Computed values

[r²SCAN] Sr3PbSe4 (P4/mmm): enthalpy of formation = -1.96 eV atom⁻¹
[GFN1-xTB (tight binding)] Ge3C (P3m1), -0.8% biaxial strain in the (10-10) plane: calculated band gap Eg = 0.00 eV